When intermetallic Mg2Pt5Au (Pbam, orthorhombic) is calculated with r2SCAN, the spectral position of the reflectivity minimum is 740 nm and the reflectivity at the dip wavelength is 60 %.